Computed values

We ran GGA-PBEsol on tetragonal BeCdO2 (I-42d, no. 122) (at 4.5 GPa) (remark: without LO-TO splitting) and found that its highest zone-center phonon frequency is 734 cm-1. We ran HSE on orthorhombic InGa3P3As (Amm2, no. 38) (-0.5% uniaxial strain along [001]) and found that its calculated band gap is 1.74 eV. When LaYAgZn (F-43m) is calculated with PET-OMat-S (machine-learned potential), the volume is 25.7 Å³/atom. When orthorhombic Y2RuP (Amm2, no. 38) is calculated with PET-OMAD-S (machine-learned potential), the formation energy is -0.93 eV/atom. When monoclinic Ga2AlNAs2 (Cm, no. 8) is calculated with r²SCAN, the formation energy is -0.47 eV/atom. When MoO3 (P63) (+2.4% biaxial strain in the (10-10) plane) is calculated with GGA-PBEsol, the energy relative to the unstrained cell is 7.594 meV/atom and the mean in-plane stress, positive in tension is 4.026 GPa. We ran SOGGA11 on trigonal Cu2ZrBi2 (P-3m1, no. 164) (remark: doubtful: it relaxed to a cell whose proportions differ from the given one's by over 8%) and found that its density of states within about 0.2 eV of the Fermi level is 0.530 states/eV per atom, its shear modulus (Hill average) is 19.17 GPa, its Young's modulus (Hill average) is 52.56 GPa, its elastic constant C11 is 113.0 GPa, its elastic constant C12 is 76.54 GPa and its elastic constant C13 is 53.16 GPa. When orthorhombic Si4C3Ge (Pmm2, no. 25) (at 3 GPa) is calculated with HSE, the density of states within about 0.2 eV of the Fermi level is 0.078 states/eV per atom. When rhombohedral LaAuNiZn (R3m, no. 160) is calculated with r²SCAN, the phonon-limited resistivity at 300 K is 21.2 μΩ cm. We ran r²SCAN on monoclinic AgBa2Br5 (C2/c, no. 15) (remark: doubtful) and found that its hole mass (harmonic mean over directions) is 0.982 m_e. When AgPt (P4/nmm) (2 + 2 superlattice) is calculated with GGA-PBEsol, the volume is 15.7 Å³/atom. We ran GGA-PBEsol on Sb2GeO5 (Cmc21) and found that its hole mass (harmonic mean over directions) is 2.373 m_e, its shear modulus (Hill average) is 32.75 GPa, its Young's modulus (Hill average) is 83.81 GPa, its highest zone-centre vibration of the computed cell is 855.2 cm⁻¹, its Poisson's ratio (Hill average) is 0.279 and its longitudinal speed of sound in a polycrystal is 4.282 km/s.